| crystal | symmetry | case | theory | remark | result |
|---|---|---|---|---|---|
| amorphous In-Ga oxide (In:Ga = 1:1) | - | hydroxyl's O at interstitial H (charge -1; with two electrons trapped on metals) | LAK on r²SCAN geometries | such values missed their lab check; a learned potential made the glass; some sites may ionize in a larger cell; some sites aren't minima in HSE06; most sites include a lasting rearrangement of the glass; most sites are probably less stable than at charge +1 | mean absolute nuclear quadrupole coupling constant C_Q of oxygen-17 across 32 sites 5.56 MHz; smallest absolute ¹⁷O NQCC (C_Q) of 32 oxygen sites 3.53 MHz; unsigned ¹⁷O QCC (C_Q), max. over 32 sites 7.18 MHz; 1σ spread in the magnitude of C_Q(¹⁷O) across 32 sites 0.98 MHz; mean absolute value of C_Q(O-17) over the 3 sites bonded to 2 Ga 6.00 MHz; ¹⁷O NMR quadrupolar coupling magnitude abs(C_Q), averaged over the 9 sites with 2 O–In and 1 O–Ga bonds each 5.56 MHz |
| 3C-carborundum | - | vacancy–P complex (V_C–P_Si), 3C polytype, charge +2, spin 1/2, about C3v symmetry, nucleus: P with 3 C at 1.82 Å, part of the defect and with the most spin | HSE06 | the isotropic part lacks core polarization | ³¹P A-tensor principal component of least magnitude 886 MHz; intermediate-magnitude principal value of the ³¹P hyperfine tensor 886 MHz; ³¹P HFC Azz (principal value of largest magnitude) 1313 MHz |
| CuAl2 (copper dialuminide) | I4/mcm | unsupported 1.1-nm-thick nanosheet with (100) faces, made, 11-layer slab, Al-terminated on both sides, outermost Al–Al interlayer spacing 1.09 Å before relaxation, ordered F adlayer on the top surface at 3.5 atoms/nm² | r2SCAN | not checked against measurements; partly reconstructed from the ideal cut | adsorption energy per F atom relative to ½ F2 (negative = bound, no ZPE) -4.73 eV |
| β-Si3N4 | P63/m | Ag on Si's site, charge +1, spin 2, about Cs symmetry, nucleus: Si with 4 N at 1.71 to 1.76 Å, 1.76 Å from the atom with the most spin, the higher in axial coupling's size of 2 such | r²SCAN on HSE06 geometries | the ground state is unsure; the isotropic part lacks core polarization | Fermi-contact hyperfine coupling a for silicon-29 7.51 MHz; anisotropic part b of the silicon-29 hyperfine interaction (where A∥ = a + 2b) -0.21 MHz |